DFT results

| formula | system | method | remark | result |
|---|---|---|---|---|
| hydroxylated monoclinic HfO2(001), with 7.6 bridging OH per nm² | C atom (bonded to 2 H, C and S) of intact adsorbed EtSH, coverage 0.95 per nm² | r²SCAN on r²SCAN+rVV10 geometries | - | atoms-in-molecules (AIM) charge on C in the ground state -0.05 e; atoms-in-molecules (AIM) charge on C with the core vacancy present and its charge counted -1.09 e; extra electrons in the adsorbate's Bader volumes with the core hole relative to the ground state (overestimate of charge transfer) 0.16 |
| (101)-oriented α-cristobalite SiO2 with a single-silanol surface concentration of 4.9 × 10¹⁴ cm⁻² | C atom (in C4H12NO3Si; bonded to 3 H and C; one of 3 alike) of the adsorbed product of the step O-SiH2(NHtBu)* + O3 → O-SiH(NHtBu)(OOOH)* (earlier: SiH2(NHtBu)2 binds at O-H and loses NHtBu as tBuNH2), surface concentration Γ = 0.61 nm⁻² | r²SCAN on r²SCAN+rVV10 geometries | the product may have lower forms | atoms-in-molecules (AIM) charge on C in the ground state 0.01 e; atoms-in-molecules (AIM) charge on C with the core vacancy present and its charge counted -1.11 e; extra electrons in the adsorbate's Bader volumes with the core hole relative to the ground state (overestimate of charge transfer) 0.08; range of initial-state C 1s core-level shifts among like atoms (max − min) 0.05 eV |